First-principles data

CaAu₂Bi (space group Fm-3m) | r²SCAN | reflectance at a wavelength of 450 nm: 63 % | reflectance at a wavelength of 550 nm: 58 % | reflectance at a wavelength of 633 nm: 67 % | reflectance at a wavelength of 650 nm: 69 %
LiVMoO₆ (space group Cm) | r²SCAN shifted to the HSE06 gap | principal index of refraction at λ = 589 nm with vibration direction 4° from c: 2.16 | nb(589 nm): 2.17 | 589 nm index of refraction with vibration direction approximately normal to (100): 2.43
LiTlMnCl₆ (space group P312) | r²SCAN+U+rVV10 | Vzz at the Mn nucleus: -0.145 ×10²¹ V/m² | EFG asymmetry (Mn): 0.00 | Mn NQCC (absolute value): 1.16 MHz | highest-frequency Mn NQR line: 0.347 MHz | Vzz at the Cl nucleus: 15.5 ×10²¹ V/m² | EFG asymmetry (Cl): 0.51
Cu₄Al (space group P2₁3) | r²SCAN | avg. Bader vol. (Cu): 13.6 Å³ | avg. Bader vol. (Al): 6.5 Å³
RhAsP (space group P2₁) | r²SCAN | mh at 9° to the (100) plane normal: 0.27 mₑ | b-axis hole mass mh,b: 0.56 mₑ | mh at 9° to [001]: 0.60 mₑ
TlCrO₄F (space group C2/m) | r²SCAN | shortest Cr–O distance: 1.62 Å | shortest Tl–F distance: 2.19 Å
SmRh3Si2 (space group P6/mmm) | r²SCAN | samarium 5d occupation number per atom: 2.0 | DOS-weighted average of E − EF over occupied Sm 5d states: -2.88 eV | rhodium 4d occupation number per atom: 8.4 | DOS-weighted average of E − EF over occupied Rh 4d states: -3.17 eV | silicon 3p occupation number per atom: 2.7 | DOS-weighted average of E − EF over occupied Si 3p states: -4.29 eV
BaPdAuIn₂ (space group P4/nmm) | r²SCAN | bandwidth of hyperbolic dispersion: 0.00 eV | mean interband ε″ (800–2500 nm): 41
β-Cu₅O₂(SeO₃)₂Cl₂ | r²SCAN+U | calculated band gap Eg: 1.5 eV
La₃IrAl₃Si₂ (space group P-62m) | r²SCAN | real part of the dielectric function at 633 nm: 11 | imaginary permittivity ε″ at 633 nm: 22
Cu₂MnGaTe₄ (space group I-42m) | r²SCAN+rVV10 | formation enthalpy: -0.3 eV/atom
YRhIrGa₂ (space group I-4m2) | r²SCAN | interband imaginary permittivity ε″ at 0.5 eV: 37 | interband imaginary permittivity ε″ at 0.75 eV: 19 | interband imaginary permittivity ε″ at 1 eV: 21 | interband imaginary permittivity ε″ at 1.25 eV: 22 | interband imaginary permittivity ε″ at 1.5 eV: 21 | interband imaginary permittivity ε″ at 2 eV: 17
Ti₆IrP₂ (space group P-62m) | r²SCAN (remark: metallic, and in good metals electrons carry most of the heat) | K/G: 1.96 | longitudinal sound velocity: 6.36 km s⁻¹ | S-wave velocity VS: 3.51 km s⁻¹ | mean sound velocity vm: 3.91 km s⁻¹ | Debye temperature (ΘD): 468 K | minimum lattice thermal conductivity: 1.2 W m-1 K-1
C₁₄H₁₅NO₅ (space group P1) | r²SCAN+rVV10 | hole band mass in a direction inclined at 5° to [100]: 4.8 mₑ
La₃AlO (space group Cmcm) | r²SCAN+rVV10 | Vzz at the Al nucleus: 2.75 ×10²¹ V/m² | EFG asymmetry (Al): 0.48 | Al NQCC (absolute value): 9.76 MHz | highest-frequency Al NQR line: 2.81 MHz | Vzz at the O nucleus: -0.38 ×10²¹ V/m² | EFG asymmetry (O): 0.76
Cs₂MgZn₃F₁₂ (space group R-3m) | r²SCAN | Mg NQCC (absolute value): 1.64 MHz | highest-frequency Mg NQR line: 0.493 MHz | Vzz at the Zn nucleus: -0.67 ×10²¹ V/m² | EFG asymmetry (Zn): 0.28 | Zn NQCC (absolute value): 1.97 MHz | highest-frequency Zn NQR line: 0.583 MHz
AgCoF₅ (space group C2/c) | r²SCAN+U | G: 20.4 GPa | E: 51.2 GPa | Poisson's ratio ν: 0.25 | D_calc: 4.55 g cm⁻³ | bulk modulus: 33.5 GPa | AU: 17
Pd₆In₂Bi (space group P-62m) | r²SCAN | avg. Bader vol. (Pd): 17.8 Å³ | avg. Bader vol. (In): 15.9 Å³ | avg. Bader vol. (Bi): 18.8 Å³
Y₅Cu₂Sn (space group I4/mcm) | r²SCAN | minimum Cu–Cu interatomic distance: 2.83 Å | shortest Y–Cu distance: 2.92 Å | shortest Y–Sn distance: 3.29 Å
Ti₆AuAl₅ (space group P2/m) | r²SCAN | second-order elastic constant C46: -33.5 GPa
NaAtO₂F₂ (space group Cmcm) | r²SCAN | avg. Bader vol. (Na): 8.2 Å³ | avg. Bader vol. (At): 16.7 Å³ | avg. Bader vol. (O): 17.6 Å³ | avg. Bader vol. (F): 16.7 Å³
Fe₃Rh₄In (space group P4/mmm) | r²SCAN | interband imaginary permittivity ε″ at 0.5 eV: 30 | interband imaginary permittivity ε″ at 0.75 eV: 24 | interband imaginary permittivity ε″ at 1 eV: 22 | interband imaginary permittivity ε″ at 1.25 eV: 25 | interband imaginary permittivity ε″ at 1.5 eV: 33 | interband imaginary permittivity ε″ at 2 eV: 28
NH₄Zn(HPO₄)(H₂PO₄) (space group P2₁/c) | r²SCAN+rVV10 | Zn NQCC (absolute value): 9.86 MHz | highest-frequency Zn NQR line: 2.80 MHz
Y₂Ru₂Sn (space group Immm) | r²SCAN | abs. cross section per particle volume (small sphere in water, 400–700 nm): 15 μm²/μm³ | abs. cross section per particle volume (small sphere in water, 700–1350 nm): 4.9 μm²/μm³